trigonal Lu2WO3F6 (P3c1, #158)
functional: r2SCAN meta-GGA
ΔHf: -3.6 eV atom⁻¹

orthorhombic Mo(PO4)N (Cmc21, #36)
functional: r2SCAN meta-GGA
volume: 14 Å³ per atom

NaTl-type LiIn
functional: r2SCAN meta-GGA
density: 5.08 g/cm3
decomposition energy (negative if stable): 12 meV per atom
atomization energy per atom: 2.35 eV atom⁻¹
total density of states (TDOS) at EF: 0.16 per eV per atom
experimental value: density 5.158 g/cm³ (single crystal, 293 K)

tetragonal RbLi2LaF6 (P4/mmm, #123)
functional: r2SCAN meta-GGA
ε∞: 2.46
min ω_opt(Γ): 59 1/cm
highest Γ-point phonon frequency including LO–TO splitting: 529 1/cm
mean infrared-active phonon frequency: 74 1/cm

rhombohedral LiAg2HS2 (R3m, #160)
functional: DFT (PBE)
density: 4.38 g/cm3
decomposition energy (negative if stable): 87 meV per atom
atomization energy per atom: 2.84 eV atom⁻¹
total density of states (TDOS) at EF: 0.01 per eV per atom

rhombohedral Na2PtAg3 (R-3m, #166)
functional: PBEsol with the coupling to phonons
Sommerfeld coefficient: 4.28 mJ/(mol K²)

Li2TlFeF6 (R-3)
functional: r2SCAN+U
volume: 13 Å³ per atom

tetragonal LuSbTe (P4/nmm, #129)
functional: DFT (PBEsol)
ΔHf: -1.0 eV atom⁻¹